Mg6Ni16Ge7 (Fm-3m) by r2SCAN meta-GGA → ΔHf -0.36 eV/atom
Al₂OsLi₃ (No. 129) by r2SCAN meta-GGA → ΔHf -0.27 eV/atom
In₂PtCa (No. 63) by r2SCAN meta-GGA → ΔHf -0.82 eV/atom
EuIr4In2Ge4 (I-42m) by r2SCAN meta-GGA → ΔHf -0.56 eV/atom
Bi₃LuO₄Se₂ (No. 8) by HSE06+D3 → ΔHf -1.60 eV/atom
Li2FeO3 (Fdd2) by r2SCAN meta-GGA → ΔHf -1.89 eV/atom
FeZrSi (No. 62) by DFT (PBE) → ΔHf -0.77 eV/atom
TlTaS3 (R-3) by r2SCAN+rVV10 → ΔHf -0.90 eV/atom
Dy₄Li₆S₉ (No. 160) by r2SCAN meta-GGA → ΔHf -2.00 eV/atom
ThSe₂O₇ (No. 14), nonmagnetic calculation by r2SCAN meta-GGA → ΔHf -1.79 eV/atom
potassium gallium sulfate (KGa(SO₄)₂) (No. 147) by HSE06 hybrid DFT → ΔHf -1.70 eV/atom
Mg₃LaN₃ (No. 162) by r2SCAN meta-GGA → ΔHf -0.89 eV/atom